Computed values

| formula | space group | case | theory | remark | result |
|---|---|---|---|---|---|
| Ag3 supported on H-capped Si(111), with a single H atom per top-layer Si atom | - | lowest-energy structure found, unreacted with the surface | r²SCAN+rVV10 | this method missed its lab check | binding energy per atom against isolated adatoms (positive if bound) 0.82 eV; energy to detach one atom as an isolated adatom 1.16 eV; energy per atom relative to the bulk metal 1.73 eV; binding energy per atom against free atoms (positive if bound) 1.45 eV |
| gaseous HfCl3(OiPr)⁺ | - | doublet, cation of: trichloro(isopropoxo)hafnium | ωB97X-D3(BJ) | - | Hirshfeld charge on the Hf atom 0.78 e; Hirshfeld charge on each Cl atom -0.10 e; Hirshfeld charge on the isopropoxo ligand 0.52 e; Hirshfeld spin population on the Hf atom 0.02; Hirshfeld spin population on each Cl atom 0.00; Hirshfeld spin population on the isopropoxo ligand 0.95 |
| CH3CC adsorbed on the nitrogen-terminated (10-11) face of epsilon-phase TaN | - | - | optB88-vdW//rev-vdW-DF2 | the same calculation in rev-vdW-DF2 missed its lab check | formation energy (against CH4(g) and H2(g)) 2.24 eV |
| gas-phase reaction Si(nBu)F3 → SiF3 + nBu | - | - | ωB97M(2)//PBE0-D3(BJ) | - | bond dissociation enthalpy at 298 K 415.3 kJ/mol |
| gas-phase dissociative electron attachment e⁻ + SnMeBr3 → SnMeBr2 + Br⁻ | - | - | ωB97M-V//ωB97X-D3(BJ) | not checked against measurements | thermochemical threshold energy at 0 K -0.10 eV |
| coherently strained Os on Au(110) | - | - | r²SCAN+rVV10 | this method missed its lab check on wetting; includes a change of the substrate itself | energy per atom to add monolayer 1 from the unstrained bulk metal (negative if it wets) 3.14 eV; energy per atom to add monolayer 2 from the unstrained bulk metal 0.05 eV; change in surface energy from the first monolayer, against the bulk metal 4.24 J/m²; binding energy per atom of the first monolayer against free atoms (positive if bound) 5.42 eV; energy per atom to bury the first monolayer under the substrate's top layer -0.66 eV |
| reaction MoCp(CO)2(NO)* → MoCp(CO)2* + NO* on Mo(110) precovered with 11.4 H per nm² | - | in-plane cell area 1.75 nm² | optB88-vdW//rev-vdW-DF2 | the same calculation in rev-vdW-DF2 missed its lab check on clean surfaces' barriers; only an estimate, as no saddle converged | energy of the transition state relative to the gas-phase reactant -4.49 eV; energy of the transition state less that on the clean surface, both relative to the gas 0.94 eV |
| surface dissociation step H2(ad) → 2 H(ad) on iridium(111) with a pre-existing oxygen coverage of 9.7 atoms per nm² | - | in-plane cell area 1.03 nm² | optB88-vdW//rev-vdW-DF2 | the same calculation in rev-vdW-DF2 missed its lab check on clean surfaces' barriers; the layer rearranges into a higher form than its reference, and a lower one may exist; the barrier may be too high, as the path starts above the reactants' lowest state; a stray imaginary mode, so a lower structure may lie near; the search may have missed a lower arrangement of the layer; DFT didn't follow the whole path | reverse activation barrier from the separately adsorbed products 0.35 eV |
| the reaction Al(C2H5)3Cl* → Al(C2H5)3* + Cl* on Al/Ir-terminated IrAl(110) | - | - | rev-vdW-DF2 | - | Al-Cl distance in the transition state (breaking bond) 2.84 Å; magnitude of the transition state's imaginary frequency (rigid slab) 61 cm-1; net Bader charge on the adsorbate in the transition state -0.07 e; zero-point correction to the forward barrier 0.00 eV |
| one adsorbed Al atom at a B-type step (triangular, {111}-like step face) on Al(111) | - | - | r²SCAN+rVV10 | - | energy at the step's foot relative to the terrace -0.714 eV |
| monoclinic HfO2 | P21/c | Al on Hf's site next to F on O's site, charge +1, spin 1/2, on the O site with 3 Hf at a mean 2.08 Å, about C1 symmetry, nucleus: Al with 5 O at 1.84 to 2.00 Å, part of the defect, 2.91 Å from the atom with the most spin | DD-PBE0 on HSE06 geometries | a lower, rearranged state exists; the isotropic part lacks core polarization | isotropic ²⁷Al hyperfine coupling a -4.94 MHz; axial ²⁷Al hyperfine coupling b (A∥ = a + 2b) 0.43 MHz |
| CF2 adsorbed on 4H-SiC(0001), with one H on each top Si atom | - | coverage 1.02 per nm², intact | RPBE-D3//r²SCAN+rVV10 | not checked against measurements; at best metastable, as a reacted form is lower in r2SCAN+rVV10 | adsorption energy (negative if bound) -0.09 eV |
| the gas-phase dissociation In(iPr)2⁻ → In(iPr)⁻ + iPr | - | - | ωB97M-V//ωB97X-D3(BJ) | not checked against measurements | dissociation energy at 0 K 1.92 eV |
| a-InGaZnO4 (cooling rate 270 K/ps) | - | O atom (bonded to 1 In and 2 Ga; 3.26 Å from the defect) at an O vacancy (charge +2; the missing O was bonded to 3 In and 1 Ga; nearest metals In at 2.0 Å, In at 2.2 Å, Ga at 2.8 Å, In at 2.8 Å and In at 3.5 Å) | LAK on r²SCAN geometries | such values missed their lab check; a learned potential made the glass; the structure isn't a minimum in HSE06; includes a lasting rearrangement of the glass | quadrupole coupling C_Q of ¹⁷O 5.22 MHz |
| nitrogen substituting for oxygen in amorphous indium zinc oxide with In:Zn = 1:3 | - | O site, d(O–Zn) = 1.99, 2.02 Å and d(O–In) = 2.13, 2.30 Å in the defect-free cell, EF = E_CBM, chemical potentials from ½N2 and ½O2 | DD-PBE0 | a learned potential made the glass; not checked against measurements, and a related check on crystals missed; a single hole may be bound too weakly; one site in one model | formation energy (charge 0) 4.87 eV |
| Ca3Ir4Ge4 | I-43m | r2SCAN structure | r²SCAN + Boltzmann transport with a constant mean free path | this method missed its lab check; the bands' parts of the mean Hall coefficient nearly cancel, so unequal scattering could change even its sign | ordinary weak-field Hall coefficient at 295 K (negative if electron-like) -2.03 ×10⁻¹⁰ m³/C |
| single N adatom on a MoS2 monolayer | - | - | r²SCAN+rVV10 | not checked against measurements; one such structure, met by chance | adsorption energy from the free atom, once it has entered or rearranged the surface -2.647 eV |
| Si-terminated C49-TiSi2(021) slab (cell edges a < c < b) with adsorbed SiBr2CH3 | - | - | optB88-vdW//rev-vdW-DF2 | the same calculation in rev-vdW-DF2 missed its lab check | formation energy (against CH4(g), SiH4(g), HBr(g) and H2(g)) -2.45 eV |
| monoclinic (P21/c) HfO2 with Ca on 6.25% of the cation sites and compensating vacancies on 3.12% of the O sites | - | clamped to the polar phase's (001) plane at 0% biaxial strain, in its own lowest orientation, one quasi-random Hf30Ca2O62 cell | r²SCAN+rVV10 | - | monoclinic angle 98.4 degrees; volume per cation site 34.38 Å³; mean in-plane stress (positive if tensile) -1.0 GPa |
| Al1 Cu1 | C2/m | Cl substituting for Al in an off-center position, Al 2d site, unit cell with β = 125° | r²SCAN + defect scattering theory | not checked against measurements | residual resistivity in the dilute limit (averaged over directions) 19.8 μΩ cm per at.%; residual resistivity in the dilute limit (along a) 25.1 μΩ cm per at.%; residual resistivity in the dilute limit (along b) 15.8 μΩ cm per at.%; residual resistivity in the dilute limit (along c) 17.1 μΩ cm per at.% |
| gas-phase dissociative ionization e⁻ + RhCp(C4H6) → RhCp + 1,3-C4H6⁺ + 2 e⁻ | - | ligand: butadiene | B2GP-PLYP-D3(BJ)//ωB97X-D3(BJ) | not checked against measurements | thermochemical threshold energy at 0 K 12.56 eV |
| am-SiO2 with a surface OH concentration of 4.1 per nm² | - | C atom (in C8H25N4Sn; bonded to 3 H and N; one of 8 alike) of reacted Sn(NMe2)4 (turned into C8H25N4Sn (with H from the slab, on O)), adsorbed at an areal density of 0.69/nm² | r²SCAN+rVV10 | one small patch, and a learned potential made the glass; the surface is metastable, as it has a lower form; other products may be lower | shortest bond length C-H 1.09 Å; longest bond length C-H 1.10 Å; bond length C-N 1.44 Å; height above the adsorbate-free surface's top heavy atom 3.8 Å |
| pseudomorphic Si0.75Ge0.25(001)-2×1 on the Si lattice (−1.0% strain), with co-adsorbed H on sites surrounding the reaction site | - | reaction Cl* + H* → HCl(g) (recombinative desorption) at the two atoms of one dimer (Si-Cl and Ge-H), A = 2.36 nm² per surface cell | rev-vdW-DF2//r²SCAN+rVV10 | not checked against measurements; one random arrangement of the alloy | reaction energy (to the separated products) 2.32 eV |
| atomic Rh adsorbed on Rh(211) | - | - | rev-vdW-DF2 | - | shortest bond from adsorbate Rh to surface Rh 2.53 Å |
| bare CoSi2(111), ending in a Si-Co-Si trilayer | - | inhibitor layer of (dimethylamino)trimethylsilane (bound by SiMe3(NMe2) → SiC5H14N* + H*), 1.10 nm² cell, 0.9 molecules per nm² | r²SCAN+rVV10 | - | work function 4.31 eV |
| Si0.5Ge0.5(100)-(2×1) surface, each dimer atom capped by one Cl | - | etch step (*Ge)(*Si)SiCl2 + Cl(g) → (*Si)SiCl3 + *Ge• (Cl• breaking the Si-Ge back bond, from the Si side; once the site has reacted with 1 Cl2), surface area of 1.22 nm² per cell | r²SCAN+rVV10 | includes the strain of a crowded layer; one random arrangement of the alloy; without the halogen atom's spin-orbit coupling | zero-point correction to the adsorption energy before reaction 0.01 eV |
| protolytic elimination of HF from MoO2F2 + HCl to form MoO2ClF in the gas phase | - | - | PBE0-D3(BJ)//ωB97X-D3(BJ) | the same calculation in ωB97M-V missed its lab check on transition metals' reaction enthalpies | reaction enthalpy at 298 K -3.8 kJ/mol |
| gas-phase reaction RuCpMe(CO)2 → RuCpMe(CO) + CO | - | - | a collision-limit estimate on ωB97M-V//PBE0-D3(BJ) | not checked against measurements | log10 of an upper bound on the high-pressure rate constant in s⁻¹ (200 °C) -2.6; log10 of an upper bound on the high-pressure rate constant in s⁻¹ (300 °C) 1.1; log10 of an upper bound on the high-pressure rate constant in s⁻¹ (400 °C) 3.7 |
| pyridine adsorbed on hydroxylated wurtzite ZnO(10-10), with 3.0 terminal OH, 3.0 bridging OH and 3.0 H2O per nm² | - | not dissociated, surface concentration 0.75E14 cm-2 | r²SCAN+rVV10 | not checked against measurements | adsorption energy (negative if bound) -0.64 eV |
| C diffusion into the Al/Co-terminated CoAl(110) surface | - | 1.5 C atoms/nm², from the lowest-energy site within 2.15 Å below the surface to the lowest-energy site at a depth of 2.15–4.3 Å | RPBE + harmonic transition-state theory on rescaled rev-vdW-DF2 geometries and vibrations | not checked against measurements | log10 of the rate constant in s⁻¹ (200 °C) -9.9; log10 of the rate constant in s⁻¹ (300 °C) -5.9; log10 of the rate constant in s⁻¹ (400 °C) -3.1 |
| clean (100)-oriented TiN surface | - | reaction HfCl4 → HfCl3* + Cl* at a full inhibitor layer of aniline (bound by aniline → C6H6N* + ½ H2; 4.5 per nm²), supercell area 1.78 nm², p_gas = 10 Pa | transition-state theory on rev-vdW-DF2//r²SCAN+rVV10 | not checked against measurements; from a constrained structure, not a true saddle; other bonds change too; the inhibitors move aside, over an unknown barrier; with estimated vibrations | log10 of the reverse rate constant in s⁻¹ (250 °C) -7.8 |
| the gas-phase reaction Sn(NMe2)(OiPr)3 → Sn(NMe2)(OiPr)2 + OiPr | - | - | r²SCAN-D4//PBE0-D3(BJ) | not checked against measurements | bond dissociation enthalpy at 298 K 269.8 kJ/mol |